Task: estimate the HSE06 (partly with r²SCAN force constants) + T-matrix result for substitutional tin on the silicon site in 3C-SiC (neutral) (remark: not checked against measurements; from a small supercell, whose images affect the defect strongly).
Answer: resonant phonon-scattering frequency 4.6 THz

Task: estimate the r²SCAN + T-matrix result for an aluminum substitutional in cubic C [Fd-3m, No. 227] (charge -1) (remark: not checked against measurements).
Answer: resonant phonon-scattering frequency 12 THz